When CuSn2Sb (space group R-3m) is calculated with PET-OMat-S (machine-learned potential), the elastic tensor component C44 is 28.05 GPa, the νH is 0.367, the polycrystalline longitudinal sound velocity is 3.292 km s⁻¹, the polycrystalline transverse sound velocity is 1.509 km s⁻¹ and the Debye temperature from elastic constants is 174.4 K.
When Cd2ZnS2Te (space group P3m1) is calculated with Stillinger-Weber (force field), the elastic tensor component C44 is 29.49 GPa, the νH is 0.293, the polycrystalline longitudinal sound velocity is 4.647 km s⁻¹, the polycrystalline transverse sound velocity is 2.514 km s⁻¹ and the Debye temperature from elastic constants is 282.9 K.